{"formula": "excess hydrogen atom in a-Ti₄₂C₁₇N₄₁", "case": "mean of the per-cell values", "xc": "r²SCAN", "remark": "not checked against measurements; a learned potential made the glass", "zero-point correction to the solution energy at the most stable site from H₂ gas [eV]": 0.16, "zero-point correction to the activation energy of permeation from H₂ gas [eV]": 0.06, "zero-point shift in the diffusion activation energy [eV]": -0.11}
{"formula": "excess hydrogen atom in a-Ta₅₀C₂₅N₂₅", "case": "mean of the per-cell values", "xc": "r²SCAN", "remark": "not checked against measurements; a cell of the glass isn't fully settled; a learned potential made the glass", "zero-point correction to the solution energy at the most stable site from H₂ gas [eV]": 0.06}
{"formula": "an extra N atom in amorphous Ru72B28", "case": "mean over cells", "xc": "r²SCAN", "remark": "not checked against measurements; a most stable site has a host atom moved to another place, and a lower one may have been missed; a learned potential made the glass", "zero-point correction to the solution energy at the most stable site from N₂ gas [eV]": 0.03}